{"compound": "interstitial H in amorphous In-Ga-O with an In/Ga atomic ratio of 3/1", "system": "model 3 (180 atoms/cell)", "method": "HSE06 + transition-state theory with r²SCAN prefactors", "remark": "a learned potential made the glass; the activation energy is too high, to judge by measurements", "log₁₀ D_q (cm² s⁻¹), q = +1, at 100 °C": -17.3, "log₁₀ D_q (cm² s⁻¹), q = +1, at 200 °C": -13.9, "log₁₀ D_q (cm² s⁻¹), q = +1, at 300 °C": -11.7, "log₁₀ D_q (cm² s⁻¹), q = +1, at 400 °C": -10.2}
{"compound": "Al(CH3)2Cl adsorbed on Al-terminated Al3Ti(110)", "method": "rev-vdW-DF2", "remark": "an adsorbate has partly split; some starts fell apart, so it may be short-lived", "ΔZPE_ads [eV]": 0, "q_Bader(ads) [e]": -0.79, "adsorbate-induced work function change, one adsorbate per 1.4 nm² [eV]": 0.25, "maximum harmonic vibrational wavenumber of the adsorbate [cm-1]": 2987}
{"compound": "YNiGa", "space_group": "Pnma", "system": "DFT-r2SCAN optimised structure, b_0 < a_0 < c_0", "method": "r²SCAN + Boltzmann transport with a constant mean free path", "remark": "this method missed its lab check; a component's sign depends on the scattering that is assumed", "weak-field ordinary Hall coefficient at 295 K with the magnetic field along the a axis [×10⁻¹⁰ m³/C]": -1.69, "low-field ordinary Hall constant at 295 K for a field applied along the b direction (positive if hole-like) [×10⁻¹⁰ m³/C]": -6.03, "ordinary Hall coefficient R_0 in the low-field limit (T = 295 K, H ∥ c, negative for electrons) [×10⁻¹⁰ m³/C]": -0.607, "orientationally averaged weak-field ordinary Hall coefficient at 295 K [×10⁻¹⁰ m³/C]": -2.78}
{"compound": "reaction Mo(PhMe)2* + O* → Mo(cyclo[C(CH2)CHCHCHCHCH])(PhMe)* + OH* on Mo(110)", "method": "RPBE//rev-vdW-DF2", "E_act vs. separately adsorbed reactants [eV]": 1.37}
{"compound": "acetic acid (HAc) on a bare (110)-oriented In₀.₅Ga₀.₅As substrate", "system": "non-dissociative adsorption, θ = 0.69 nm⁻²", "method": "HSE06-D3//r²SCAN+rVV10", "remark": "the same calculation in r2SCAN+rVV10 missed its lab check; the alloy is an ordered stand-in", "E_ads (negative for stable adsorption) [eV]": -1.06}
{"compound": "gaseous SbCl2(SMe)", "method": "PBE0-D3(BJ)", "interatomic distance between the central antimony atom and the chlorine atom of the ligand [Å]": 2.354, "interatomic distance between the central antimony atom and the sulfur atom of the ligand [Å]": 2.390, "IAO charge on the central Sb [e]": 0.93, "QTAIM charge on the central Sb [e]": 1.44}
{"compound": "the gas-phase reaction Al(hfac)I2 → Al(hfac)I + I", "system": "hfac: hexafluoroacetylacetonate", "method": "a collision-limit estimate on r²SCAN-D4//PBE0-D3(BJ) with Lindemann falloff", "remark": "not checked against measurements", "log10 of the upper-bound first-order rate constant (s⁻¹) at 300 °C under 100 Pa of N₂": -8.3}
{"compound": "I-for-S substitution in a freestanding 2H-phase MoS₂ monolayer", "method": "dielectric-dependent range-separated hybrid r²SCAN", "remark": "such values missed their lab check", "(+/0) CTL above the VBM [eV]": 1.58, "(+/0) CTL below the CBM [eV]": 1.17, "vacuum-aligned ε(+1/0) [eV]": -5.08, "(0/-) CTL above the VBM [eV]": 2.46, "(0/-) CTL below the CBM [eV]": 0.29, "vacuum-aligned ε(0/-1) [eV]": -4.20}